DFT results

CuAu-I ordered InGaAs₂ (#115), Sn–C defect pair (Sn_{In}–C_{As}), In and Ga in alternate (001) planes (the real alloy is mostly random), charge 0, Cs symmetry; HSE06 at r2SCAN's lattice; mean C–Ga distance over 2 neighbors of the defect C atom in a 64-site cell with one k-point 2.083 angstrom